First-principles data

Si dangling bond back-bonded to two Si and one O near the Al₂O₃/Si(001) interface, 0.6 Å into the Si from interface 1, the upper (001) face of Si against Al2O3, total charge 0, reaction: Si• + HF → Si-F + H
functional: r2SCAN
remark: one path at one site in one model; the released atom ends up bonded, not free; not checked against measurements
energy of the initial state relative to the neutral dangling bond alone and HF in the gas: -0.63 eV
energy of the final state relative to the neutral dangling bond alone and HF in the gas: -0.88 eV
reaction energy from separated reactants to separated products: 0.09 eV

a Si dangling bond (backed by three C) near the interface of nitrided SiO2 on the polar faces of 4H-SiC, 0.7 Å into the 4H-SiC from interface 1, the Si face, (0001), of 4H-SiC against nitrided SiO2, total charge 0, reaction: Si• + HF → Si-F + H
functional: HISS
remark: one path at one site in one model; the reactants have a lower arrangement; not checked against measurements
energy of the initial state relative to the neutral dangling bond alone and HF in the gas: 0.16 eV